First-principles data

perovskite-phase CaTiO<sub>3</sub> with La occupying 2 of the Ca sites and Al occupying 2 of the Ti sites in 8 formula units, a single unstressed quasi-random cell | HSE06 on r²SCAN+rVV10 geometries (remark: not checked against measurements; the perovskite cell's tilts and polarity may come from its cation order) | energy relative to 0.75 perovskite CaTiO3 + 0.25 perovskite LaAlO3: 42.3 meV per formula unit